First-principles data

crystal	space group	functional	result
Ta3CS3	P21/m	r2SCAN meta-GGA	DOS at the Fermi level (SOC included) 0.27 per eV per atom; SOC-corrected cohesive energy 6.59 eV/atom
Zr₃Cu₂Zn	Fd3̄m	r2SCAN meta-GGA	formation energy per atom -0.16 eV/atom
Li₃Nd₂(BO₃)₃	P2₁/c	r2SCAN shifted to the HSE06 gap	refractive index in the long-wavelength limit 1.77; high-frequency dielectric constant ε∞ 3.12; refractive index at 589 nm 1.79; long-wavelength birefringence 0.071; birefringence Δn at 589 nm 0.075; Abbe number 59
Cs3RuO3	Cmcm	r2SCAN+rVV10	theoretical minimum direct energy gap 0.96 eV
UPdPt₆	P4/mmm	r2SCAN meta-GGA	volume 16.4 Å³/atom
CsRb₅Br₆	C2/m	r2SCAN+rVV10	formation energy per atom -1.98 eV/atom
C₅H₈N₂S	Cmcm	r2SCAN+rVV10	average C Bader charge 0.42 e; average H Bader charge 0.08 e; average N Bader charge -1.32 e; average S Bader charge -0.13 e
K3Mg2CdCl9	P-3m1	r2SCAN+rVV10	Mg–Cl nearest-neighbor distance 2.47 angstrom; Cd–Cl nearest-neighbor distance 2.58 angstrom; K–Cl nearest-neighbor distance 3.53 angstrom